Computed values

A15 Nb3Si (space group Pm-3n), Re substituting for Nb, 1 in 24 by r2SCAN+rVV10 => substitution energy -0.30 eV
Ti2IrGe2 (space group C2/m), As substituting for Ge (4-fold site), 1 in 12 by r2SCAN meta-GGA => substitution energy 0.09 eV
NiRh2Cs2S4, (110)-oriented film, approximately 8 Å thick, indexed in the ordered unit cell, with O on the outermost S sites by DFT (PBEsol) => mean distance to the nearest neighbour 2.242 Å, height between the outermost atoms 6.542 Å, distance from a replaced site to the nearest atom of the rest of the film 1.844 Å
YbBi2O4I (space group P4/mmm), neutral Bi-on-I antisite, 32-atom cell, from the pure elements by r2SCAN meta-GGA (remark: doubtful) => formation energy 2.79 eV
orthorhombic Ga3N2P (010) (space group Cmc21, #36), film thickness 8.8 Å by DFT (PBEsol) => surface energy 1.18 J/m²
orthorhombic ordered Sn0.25Si0.25Ge0.5 (space group Pmc21, #26), Al dopant on a Sn site (site 2 of 2), 1/8 substitution by BEEF-vdW (remark: doubtful: it includes the strain energy of another functional's geometry) => substitution energy -0.20 eV
cubic V4NbZr (space group F-43m, #216) by HSE06 hybrid DFT => density of states within about 0.4 eV of the Fermi level 1.218 states/eV per atom
Sn2CuAuPd, (11-20)-oriented film, approximately 9 Å thick, indexed in the ordered unit cell, with Bi on the outermost Sn sites by HSEsol (remark: doubtful) => work function 4.46 eV